CaLaIn4 [Imm2]
functional: DFT (PBEsol)
lowest zone-center optical phonon frequency (negative if imaginary): 35.80 1/cm

Pd2In3 [P-3m1], -2.4% uniaxial strain along [0001]
functional: DFT (PBEsol)
average volume per atom: 19.5 Å3/atom

LaScPS [R3m]
functional: DFT (PBEsol)
Debye temperature ΘD from the average sound velocity: 395.8 K

chalcopyrite MgSiAs2, ε_biax = +3% in the (001) plane
functional: DFT-LDA
average volume per atom: 23.1 Å3/atom